{"compound": "sulvanite Cu3NbS4", "space_group": "P-43m", "method": "DFT (r2SCAN)", "remark": "signs depend on the cell's orientation", "SHG coefficient d14 [pm/V]": -7.65}
{"compound": "ZrMoO5", "space_group": "C2/c", "system": "electrons", "method": "r²SCAN with spin–orbit coupling", "thermoelectric power at 600 K and a carrier density of 1e+18 cm⁻³ [uV/K]": -649, "thermoelectric power at 600 K and a carrier density of 1e+19 cm⁻³ [uV/K]": -451, "thermoelectric power at 600 K and a carrier density of 1e+20 cm⁻³ [uV/K]": -261, "thermoelectric power at 600 K and a carrier density of 1e+21 cm⁻³ [uV/K]": -108}
{"compound": "Sr2ZnSbAs", "space_group": "Cmc21", "method": "r²SCAN+rVV10", "average volume per atom [Å3/atom]": 29.6}
{"compound": "MgZnO2", "space_group": "Pna21", "method": "DFT (r2SCAN)", "average static dielectric constant": 6.9, "average polar phonon energy [meV]": 77, "average phonon energy ⟨ħω⟩ [meV]": 45}